Crystal  Symmetry  System  Theory  Remark  Result
sulphur dioxide  P2_12_12_1  under +3% shear between [001] and [010]  HSE06+BSE  -  electron–hole binding energy of the lowest direct excitonic state 3.628 eV; EX (lowest bright state) 3.302 eV
MgRh2NiC  P4/mmm  biaxially strained by -2.4% in the (110) plane, cell otherwise fixed  hybrid DFT (HSE06)  -  D(E) averaged from about 0.2 eV below to about 0.2 eV above EF 0.073 states/eV per atom; elastic strain energy 22.80 meV/atom; direction-averaged in-plane stress σip (positive for tension) -13.31 GPa
Ti2TaSi3  P2/m  -  HSE12+SOC  -  average volume per atom 14.6 A^3/atom
NiIr3  Pm-3m  -  DFT (r2SCAN)  -  average electron speed at the Fermi level 4.667 10⁵ m/s; spin polarization near the Fermi level -9.43 %; largest local magnetic moment (spin contribution) 0.875 Bohr magnetons
ordered In0.5Al0.5P0.5Sb0.5  Pmm2  -  hybrid DFT (HSE06)  -  calculated band-gap energy 0.87 eV
Cs4AuHCl2  P2/m  under uniaxial strain of +1% in the [010] direction  hybrid DFT (HSE06)  -  frequency of the lowest Γ-point optical mode (negative values denote imaginary frequencies) 24.65 cm⁻¹
Au5Si  P-62m  -  DFT (LDA)  doubtful: it includes the strain energy of another functional's geometry  E_f 0.06 eV per atom
ScCo3Al2  P4/mmm  -  DFT-PBEsol  -  single-crystal elastic constant C33 282.9 GPa; single-crystal elastic constant C44 103.8 GPa; ν (Hill average) 0.264; longitudinal acoustic velocity (polycrystalline average) 6.869 km s⁻¹; transverse elastic wave velocity in the polycrystal 3.891 km s⁻¹; Debye temperature from elastic constants 557.7 K
Mg3Ca  Pm-3m  on the lattice of Mg3Y  HSEsol  -  frequency of the lowest Γ-point optical mode (negative values denote imaginary frequencies) 158.0 cm⁻¹
Al3BPAsSb2  Amm2  -  PET-OMAD-S (machine-learned potential)  without LO-TO splitting  highest optical phonon frequency at Γ 523 cm⁻¹
nickel digermanide  Pnnm  -  DFT (LDA)  -  average volume per atom 14.6 A^3/atom
In2B2P3As  P-4m2  -  DFT-PBEsol  -  bulk modulus K 96 GPa